DFT results

Calculations on a sodium-for-gallium substitution in zinc-blende GaAs (charge -1, spin 1/2, about C3v symmetry, nucleus: Ga with 4 As at 2.45 to 2.46 Å, 4.2 Å from the atom with the most spin, mean of 3 alike) with r2SCAN on HSE06 geometries (remark: the isotropic part lacks core polarization; in a test radical the isotropic part was over 25% off the all-electron value) yield an isotropic ⁶⁹Ga hyperfine coupling a of -6.25 MHz and an axial ⁶⁹Ga hyperfine coupling b (A∥ = a + 2b) of -0.47 MHz.
Calculations on the complex formed by a lithium-for-gallium substitution and a magnesium-for-gallium substitution in wurtzite GaN (charge -1, spin 1, about Cs symmetry, nucleus: Ga with 4 N at 1.92 to 1.96 Å, 1.92 Å from the atom with the most spin, mean of 2 alike) with PBEsol on HSE06 geometries (remark: the isotropic part lacks core polarization) yield an isotropic ⁶⁹Ga hyperfine coupling a of -43.5 MHz and an axial ⁶⁹Ga hyperfine coupling b (A∥ = a + 2b) of -1.01 MHz.